Calculated properties

| compound | case | theory | remark | result |
|---|---|---|---|---|
| an O vacancy near the interface of amorphous Al2O3 on monolayer MoS2 | 5.3 Å into the amorphous Al2O3 from interface 2, at a site bonded to 3 Al, Fermi level at the VBM of monolayer MoS2, against O2 molecules | HSE06+D3(BJ) | one site in one model; not checked against measurements | formation energy (charge +1) 4.52 eV; formation energy (charge 0) 6.65 eV |
| interstitial F in amorphous InGaZnO4 | at a site where it rests at charge -1 as a fluoride ion, with F bonded to Ga at 1.94 Å, Zn at 2.00 Å, Fermi level at the conduction band minimum, against ½F2 | DD-PBE0 | a learned potential made the glass; not checked against measurements; one site in one model; includes a lasting rearrangement of the glass | formation energy (charge -1) -3.63 eV |
| CH3CH2CH2CH* on Co/Si-terminated CoSi2(110) | - | r2SCAN+rVV10//rev-vdW-DF2 | the same calculation in rev-vdW-DF2 missed its lab check | formation energy (against CH4(g) and H2(g)) 2.27 eV |
| an O vacancy in amorphous In-Sn oxide (In:Sn = 1:1) | mean over sites, Fermi level at the conduction band minimum, against ½O2 | hybrid DFT (HSE06) | a learned potential made the glass; not checked against measurements | formation energy (charge +2) 2.15 eV |
| C2H5 on Rh(111) with 3.0 preadsorbed CH2CHCH2 per nm² | 1.01 nm² cell | optB88-vdW//rev-vdW-DF2 | the same calculation in rev-vdW-DF2 missed its lab check on clean surfaces | formation energy (against CH4(g) and H2(g)) 0.99 eV; change in adsorption energy from the clean surface (positive if weaker) 0.09 eV |
| interstitial O in a non-crystalline In-Ga-Zn mixed oxide (In:Ga:Zn = 2:1:2 by moles of metal) | at a site where it rests at charge 0 as a peroxide ion, with O bonded to Zn at 1.95 Å, In at 2.14 Å, and O bonded to In at 2.17 Å, In at 2.34 Å, Fermi level at the conduction band minimum, against ½O2 | DD-PBE0 | a learned potential made the glass; not checked against measurements, and a related check on crystals missed; a single hole may be bound too weakly; one site in one model | formation energy (charge -1) 0.29 eV |
| oxygen vacancy near the GeO2/Ge(001) interface | 2.7 Å into the amorphous GeO2 from interface 1, at a site bonded to 2 Ge, Fermi level at the VBM of Ge, against O2 molecules | DFT (r2SCAN) | one site in one model; not checked against measurements | formation energy (charge 0) 3.50 eV |
| near-interface oxygen vacancy in the a-Al2O3/SnO(001) stack | 3.8 Å into the amorphous Al2O3 from interface 2, at a site bonded to 3 Al, Fermi level at the VBM of SnO, against O2 molecules | HSE06+D3(BJ) | one site in one model; not checked against measurements | formation energy (charge +1) 7.09 eV; formation energy (charge 0) 6.77 eV |